We ran r²SCAN on a single Ar atom inserted into amorphous Ti₃₇Al₂₇C₃₆ (mean over cells, at the most stable site) (remark: a most stable site has a host atom moved to another place, and a lower one may have been missed; a learned potential made the glass) and found that its shortest Ar–host distance is 2.67 Å and its argon coordination number is 7.